DFT results

compound  case  theory  mean length of the stretching bonds [Å]
SiO2(101) (α-cristobalite, 4.9 single silanols/nm²)  band of the antisymmetric Si-C stretch of CH3 bonded to Si (mixed with the motion of the slab's own bonds; rock of CH3 bonded to Si; 2 modes per cell) at the reacting site before the step O-SiMe3* + HfCl4 → O-HfCl3* + SiMe3Cl (earlier: SiMe3(NMe2) binds at O-H and loses NMe2 as HNMe2), 1.6 nm² cell  PBEsol  1.864